Simulation summary

Within PBE, Ga2Al2PAs3 (space group Cm) (-2% uniaxial strain along [100]) is found to have a m_e* of 0.10 m₀.
Within PBEsol, M'-yttrium tantalate (space group P2/c, no. 13) (+3% equibiaxial strain in (100)) is found to have a m_e* of 1.85 m₀.
Mg5ZnO6 (space group C2/m, no. 12) was studied in LDA, where its m_e* equals 0.33 m₀.
calcite-type strontium carbonate ([1-100] axis strained uniaxially by -3%) was studied in PBEsol, where its m_e* equals 0.73 m₀.
LiPbBr3 (space group Pm-3m) was studied in r2SCAN, where its m_e* equals 0.22 m₀.
Within r2SCAN, titanium orthosilicate (space group Cmmm, no. 65) is found to have a m_e* of 0.91 m₀.
Ta2O5 (space group Cmmm) (+1% biaxial strain in the (100) plane) was studied in PBEsol (remark: doubtful), where its m_e* equals 0.42 m₀.
Within RPBE, Lu2HfSiO7 (space group Cm, no. 8) is found to have a m_e* of 0.46 m₀.
Within PBE, ordered Ge0.75Si0.25O2 (space group Cmmm, no. 65) (+0.5% equibiaxial strain in (100)) is found to have a m_e* of 0.25 m₀.
Within GFN1-xTB (tight binding), ordered Hf0.25Ti0.75O2 (space group C2/m, no. 12) (remark: doubtful) is found to have a m_e* of 1.30 m₀.
Within LDA, ordered Sc0.6In0.4N (space group I4/mmm, no. 139) (remark: doubtful: the gap is so narrow that the bands may be inverted) is found to have a m_e* of 0.27 m₀.
Within GLLB-SC, HfZr2TiO8 (space group Pm) (-2.25% biaxial strain in the (100) plane) (remark: doubtful) is found to have a m_e* of 5.62 m₀.